{"compound": "OH-terminated amorphous HfO₂ (6.7 OH nm⁻²)", "system": "Hf(NO3)4 adsorbed on a full inhibitor layer of acetic acid (bound by AcOH + OH* → C2H3O2* + H2O; 6.7 per nm²), A = 1.19 nm², P = 10 Pa", "method": "transition-state theory on optB88-vdW//r2SCAN+rVV10", "remark": "not checked against measurements; one patch of a glass that a learned potential made; with estimated vibrations", "log10 of the equilibrium fractional coverage by the intact molecule, ignoring reactions (250 °C)": -0.1}